DFT results

[RPBE] Si in Fd-3m, ordered alloy with Pb on 1 of 16 Si sites, neutral Si15Pb cell of symmetry F-43m, in tension along [111], other stresses relaxed (remark: not checked against measurements; earlier instabilities weren't tested): ideal tensile strength σ_ideal at the first Cauchy stress maximum = 14.8 GPa, engineering strain at the peak of the tensile stress–strain curve = 15 %, Δσ_ideal/σ_ideal(pure host) = -19.3 %
[r2SCAN] AlN in P63mc, wurtzite structure, under a constant hydrostatic pressure of 4 GPa, in tension along [0001], other stresses relaxed, stress and strain counted from the hydrostatic state (remark: not checked against measurements): ideal tensile strength σ_ideal at the first Cauchy stress maximum = 47.6 GPa, engineering strain at the peak of the tensile stress–strain curve = 17.5 %